DFT results

At the GGA-PBEsol level, the band of the Hf-O stretch of OH bonded to Hf and Mo (mixed with the skeletal bend at Mo bonded to Cl and four O; Hf-O stretch of O bonded to Hf and Mo; one mode per cell) at the reacting site after the step O-H* + MoO2Cl2 → O-MoO2Cl* + HCl on amorphous HfO2 surface carrying 6.7 × 10¹⁴ OH/cm² (simulation cell of 1.2 nm²) (remark: not checked against measurements; one small patch, and a learned potential made the glass; the product may have lower forms; less sure, as it couples to atoms that were held) shows an IR band intensity per simulation cell (electric field along the surface normal) of 0.2 km/mol.
According to DD-PBE0 on HSE06 geometries, an Al_B-C_B pair in h-boron nitride (at the measured lattice, charge 0, spin 1/2, about C1 symmetry, nucleus: B with 3 N at 1.43 to 1.44 Å, 2.47 Å from the atom with the most spin) has a ¹¹B Fermi contact term A_iso of 2.42 MHz, a b(¹¹B) (A∥ = a + 2b) of 1.84 MHz, a nuclear quadrupole coupling constant of ¹¹B of 3.52 MHz and a site spin magnetisation (Voronoi-cell integration) of 0.032 electrons.
At the optB88-vdW//rev-vdW-DF2 level, adsorbed SiH2I on Si-terminated TaSi2(10-12) carrying 7.9 pre-adsorbed Br per nm² (A = 1.53 nm²) (remark: the same calculation in rev-vdW-DF2 missed its lab check on clean surfaces; the surface itself rearranges; the layer rearranges into a higher form than its reference, and a lower one may exist; an adsorbed state may be short-lived; the layer has a lower arrangement that the search missed; may include a further rebuilding of the surface) shows a formation energy referenced to gas-phase SiH4, HI and H2 of -0.63 eV and an adsorption energy relative to that on the clean surface (positive = destabilized) of 1.11 eV.
According to optB88-vdW//rev-vdW-DF2, the reaction SiHC(CH3)(NCH3)2* → Me-amd* + SiH* on Co(0001) (Me-amd: N,N'-dimethylacetamidinate) (remark: not checked against measurements) has a reaction energy at infinite separation of the adsorbed species of -1.68 eV.
According to GGA-PBEsol, randomly distributed substitutional Cu on Ni sites in nickel monoaluminide in #221 (concentration 12% on the nickel sublattice, 6.1 per 100 sites overall) has a root mean square deviation (RMSD) of atomic positions from the lattice sites of 0.03 angstrom and a maximum principal strain across cells, referenced to the volume-matched perfect crystal, with an uncertainty of up to 2 percentage points of 0.4 %.
According to HISS, F_i in c-indium oxide (total magnetization (μB): 2 for q = +1, 1 for q = 0) (remark: the same atoms are lower as another defect; such values missed their lab check) has an effective phonon frequency ħΩ for charge state +1 in the +1/0 configuration coordinate diagram of 25 meV, a reorganization energy in charge state 0, from the optimized geometry of charge state +1 of 1.31 eV, a S (q = 0, from the q = +1 geometry) of 41, an effective phonon frequency ħΩ for charge state 0 in the +1/0 configuration coordinate diagram of 29 meV and a luminescence band width at 0 K for capture of an electron by the defect with charge +1 of 0.52 eV.
According to r²SCAN, a H_i-H_i pair in cubic yttrium oxide in #206 (charge 0, C1 symmetry, atom: the defect's H nearest to O, with 1 O and 3 Y as neighbours) (remark: the structure may be metastable in r2SCAN) has a H···O distance to the nearest acceptor that the O–H bond points toward of 2 angstrom, a donor–acceptor distance d(O···O) for the closest acceptor faced by O–H of 2.81 angstrom and a ∠O–H···O (nearest acceptor faced by O–H) of 138 °.
According to B3LYP-D4/C-PCM, the first transition state in the aqueous cleavage of the Si-O bond of Si(CH3)2-O in the ring Si(CH3)2O(SiH2O) (a cluster model of a low-k organosilicate) by water (3 further explicit waters, in pure water, associative path; at this point: Si-O forms) has a length of the Si–O bond to the leaving group of 1.735 angstrom, an unsigned wavenumber of the imaginary mode of 66 cm⁻¹, a forming Si–O bond distance of 2.776 angstrom and an attack angle relative to the bond to the leaving group of 163 °.
According to HISS, Be_Si in zinc-blende silicon carbide (total magnetization (μB): 2 for q = 0, 1 for q = -1) (remark: the spin is unsure) has a mass-weighted displacement ΔQ between charge states 0 and -1 of 1.19 amu^½ Å and a max. atomic displacement, 0/-1 of 0.26 angstrom.
According to GGA-PBEsol, the band of the bend of OH bonded to Hf and O (mixed with the torsion of OH bonded to Si; bend of OH bonded to Hf and Si; the lower in wavenumber of 2 such; 2 modes per cell) at the reacting site after the step O-HfCl3* + H2O2 → O-HfCl2(OOH)* + HCl (earlier: HfCl4 binds at O-H and loses Cl as HCl) on α-cristobalite SiO2(101) with 4.9 single silanols per nm² (1.6 nm² cell) (remark: not checked against measurements; the product may have lower forms; less sure, as it couples to atoms that were held) has an IR band intensity per simulation cell (electric field along the surface normal) of 21 km/mol.
According to RPBE//r2SCAN+rVV10, GaN(0001), with NH2 on three in four of the top Ga atoms and NH3 on the rest, after adsorbing 7.6 HCl per nm² (1.05 nm² cell) (remark: a rebuilt layer, which a real surface needn't reach; the polar slab has an unscreened field) has a change in the vacuum level from the unmodified surface, with potentials aligned deep in the slab of 0.56 eV.
At the PBEsol on r2SCAN geometries level, He interstitial at the (111) ISF in platinum in #225 (remark: not checked against measurements) shows a segregation energy at the lowest-energy site in the fault (negative = bound) of -0.669 eV.
According to PBEsol on HSE06 geometries, Fe on Si's site in zinc-blende SiGe in F-43m (an ordered alloy, charge 0, spin 2, about C3v symmetry, nucleus: Ge with 3 Si at 2.38 to 2.41 Å and 1 Fe at 2.43 Å, 2.43 Å from the atom with the most spin, mean of 3 alike) (remark: not a gapped ground state in this method; the isotropic part lacks core polarization) has a ⁷³Ge Fermi contact hyperfine interaction of -3.88 MHz and an anisotropic ⁷³Ge hyperfine coupling constant b (A∥ = a + 2b) of -1.06 MHz.
According to PBEsol on r2SCAN geometries, Fe_i in titanium silicon carbide in #194 has a local magnetic moment on Fe of 0 μ_B.
According to rev-vdW-DF2, the reaction Mo(C6H6)2(g) + 18 N2H4(g) → Mo(s) + 12 HCN(g) + 24 NH3(g) (remark: this method missed its lab check, putting depositions too far uphill) has an electronic contribution to the reaction energy of -9.81 eV, a reaction free energy ΔG(T = 200 °C, p_i = 1 bar for each gas) of -24.55 eV, a reaction free energy ΔG(T = 300 °C, p_i = 1 bar for each gas) of -27.23 eV and a reaction free energy ΔG(T = 400 °C, p_i = 1 bar for each gas) of -29.93 eV.
At the harmonic transition-state theory on r2SCAN+rVV10//rev-vdW-DF2 level, MoOCl4* dissociation to MoCl4* + O* over Si-precovered, Si-terminated Mo3Si(110) (8.9 adatoms/nm²) (A = 1.35 nm²) (remark: the same calculation in rev-vdW-DF2 missed its lab check on clean surfaces' barriers; the surface itself rearranges; only an estimate, as no saddle converged; may be too fast, as any rise to the separated fragments isn't counted) shows a common logarithm of the reaction probability per molecule striking the surface from the gas at 300 °C of 0.0.
At the LAK on r2SCAN geometries level, In-site-doped InAs (F-43m) with 2.8×10²⁰ Ca atoms per cm³ (1.56% of that sublattice) (periodic dopant array, charge state q = 0, cell fixed to the undoped r2SCAN+rVV10 lattice, no SOC) (remark: not checked against measurements) shows a Fermi level penetration into the valence band (rigid bands of the pure host, same hole density) of 0.111 eV and an electronic density of states at E_F from the undoped band structure, held rigid with the same number of valence band holes of 3.8e+21 per eV per cm³.
At the ωB97M-V//r2SCAN+rVV10 level, the ligand transfer F* + Ga(CH3)3 → CH3* + GaF(CH3)2, which hands CH3 to a top Al atom (originally bonded to 4 F and 2 O) on amorphous AlOF (1.39 nm² cell) (remark: not checked against measurements; one site of one small amorphous model; the starting site has a lower form) shows a reactant adsorption energy before reaction (negative means binding) of -0.92 eV and an energy of the adsorbed products relative to the separated reactants, before desorption of -0.21 eV.
At the LC-ωPBE-D3(BJ)/SMD//B3LYP-D4 level, Si–Si bond scission in SiH3-SiH3 (Si cluster model) by aqueous HF2⁻ (no additional explicit waters, 1 M etchant, associative pathway) (remark: this method missed its lab check; with so few waters the separated reactants lie too high, so the etchant seems too reactive) shows a ΔG of the reactant complex vs. separated reactants (25 °C) of 28.0 kJ/mol, an activation free energy from the separated reactants to the first transition state (Si–F bond formation) at 25 °C of 80.2 kJ/mol, a Gibbs energy of the addition intermediate at 25 °C measured from the isolated reactants of 59.8 kJ/mol, a G(TS2) − G(separated reactants) for Si–Si cleavage with H transfer at 25 °C of 88.3 kJ/mol and a ΔG_PC relative to isolated reactants (T = 25 °C) of -73.4 kJ/mol.
According to PBEsol on rescaled r2SCAN geometries, the O–O complex, with each O sitting off-centre in its own Ni vacancy, in nickel monosilicide in #62 (MnP prototype, 96 atoms in the defect-free supercell) (remark: not checked against measurements; may include binding to the vacancy beside O; the two sharing one site, which wasn't tried, may be lower) has a binding energy (most stable structure identified, positive for attraction and negative for repulsion) of 1.529 eV.
At the LAK on r2SCAN geometries level, an H atom (of a hydroxyl; nearest O at 0.973 and 1.93 Å; its O has In at 2.22 Å (which has 6 O), In at 2.26 Å (6 O), Zn at 2.29 Å (5 O)) at interstitial H (charge +1; as a hydroxyl; nearest metals Zn at 2.3 Å, Zn at 2.5 Å, In at 2.7 Å, In at 2.7 Å and In at 2.7 Å) in amorphous indium zinc oxide with an atomic In:Zn ratio of 1:2 (remark: such values missed their lab check, which had only other elements; a learned potential made the glass) shows a C_Q(²H) of 0.269 MHz and an electric-field-gradient (EFG) asymmetry η of 0.07.
At the HSE level, Mn on Zn's site in wurtzite ZnO in P63mc (charge 0, spin 5/2, about C3v symmetry, nucleus: Zn with 4 O at 1.97 to 1.98 Å, 3.22 Å from the atom with the most spin, mean of 3 alike) (remark: the isotropic part lacks core polarization) shows a ⁶⁷Zn isotropic hyperfine interaction A_iso of 0.42 MHz and a b(⁶⁷Zn) (hyperfine convention A∥ = a + 2b) of 0.13 MHz.
At the PBEsol on r2SCAN geometries level, Y_Zr in zirconium disilicide in #63 (Δμ_i ≤ 0 and vacancy E_f ≥ 0 as the only bounds on the rich limits, no limits from other compounds) (remark: not checked against measurements) shows an Y impurity formation energy in the Zr-rich limit, referenced to bulk Y of 0.51 eV and an Y impurity formation energy in the Si-rich limit, referenced to bulk Y of -1.77 eV.
According to r2SCAN-D4//ωB97X-D3(BJ), the homogeneous gas-phase protolytic reaction between BF(CH3)2 and HF producing BF2CH3 and CH4 has a Δ_rH(298 K) of -156.2 kJ/mol.